We ran r²SCAN+U on Bi2MnTeO8 [C2/m] and found that its magnetic moment is 0.0 μB/atom. When Li$_{2}$PaSnSe$_{4}$ [P2/m, monoclinic] is calculated with DFT-r2SCAN, the magnetic moment is 0.0 μB/atom.